DFT results

formula & symmetry & system & method & theoretical band gap [eV] \\
\hline
RbAlSi & P-6m2 & - & AM05 & 0.34 \\
α-sodium metaaluminate & - & - & evGW@r2SCAN & 8.86 \\
intermetallic Ta$_{5}$Ru & C2/m & -1.5% uniaxial strain along [010] & GGA-PBEsol & 0.00 \\
calcium hafnium nitride CaHfN$_{2}$ & P4/nmm & - & HSE & 2.85 \\
TiZrGe & I4/mmm & - & HSE & 0.00 \\
Ba3NF3 & P21/m & - & HSE & 2.30 \\
iodine bromide (IBr) & P2$_{1}$/c & at 3 GPa & DD-r2SCANH & 1.71 \\
MgZn2Se3 & Pmn21 & - & HSE & 2.71 \\
Be2Hg4Se5Te & P3m1 & - & HSE & 0.00 \\
Na2AsPS4 & P1 & +2% uniaxial strain along [001], other dimensions held & TASK & 2.20 \\
In2AlP2Bi & P-3m1 & - & r2SCAN+rVV10 & 0.00 \\
strontium silver phosphide SrAg$_{2}$P$_{4}$ & I4/mmm & - & LAK & 0.00 \\